Calculated properties

Calculations on Li2Mg4GaAg (#123) with PBE+D3(BJ) (remark: doubtful: it includes the strain energy of another functional's geometry) yield a mixing enthalpy with respect to Fm-3m LiMg2Ag and Fm-3m LiMg2Ga of -20.33 meV atom⁻¹.